With the study of a defect (r2SCAN, against HSE06's band edges), we obtain for P_i in ordered Cu2Hg0.6Zn0.4SnS4 (C2) a defect's formation energy in mid-gap, under the growth that favours it of 2.01 eV and an interstitial's formation energy in mid-gap, from its element of 1.89 eV.